First-principles data

r2SCAN+rVV10 gives one Au atom on free-standing pristine monolayer 1T-ZrS2 (remark: not checked against measurements) a penetration barrier through the sheet from the most stable site of 2.21 eV. r2SCAN+rVV10 predicts that one Re atom on free-standing monolayer h-BN with a 21.8° tilt boundary of pentagons and heptagons, with N-N bonds (remark: not checked against measurements; the saddle is unconfirmed; assumes that the spin changes freely) has a penetration barrier through the sheet from the most stable site of 2.98 eV.